Calculated properties

Task: estimate the PBEsol result for NaMgPO4 (P63).
Answer: shear modulus G 21 GPa and modulus of elasticity 53 GPa

Q: What does r²SCAN+rVV10 give for Hg3Mo8Se16 (P-3m1)?
A: The shear modulus G is 23 GPa and the modulus of elasticity is 58 GPa.

Task: estimate the r2SCAN result for TaO(AsO4) (Cc).
Answer: shear modulus G 48 GPa and modulus of elasticity 116 GPa

Q: What does r2SCAN give for Nb4SiC3 (P63/mmc)?
A: The shear modulus G is 136 GPa and the modulus of elasticity is 345 GPa.

Q: What does r²SCAN+rVV10 give for MnAlSi (Fdd2)?
A: The shear modulus G is 114 GPa and the modulus of elasticity is 261 GPa.

Q: What does r2SCAN give for TiReC2 (P63/mmc)?
A: The shear modulus G is 170 GPa and the modulus of elasticity is 435 GPa.

Q: What does r2SCAN give for Sc2AlO4 (Fd-3m)?
A: The shear modulus G is 82 GPa and the modulus of elasticity is 216 GPa.

Q: What does r²SCAN+rVV10 give for La5Zn2O2 (Ima2)?
A: The shear modulus G is 18 GPa and the modulus of elasticity is 49 GPa.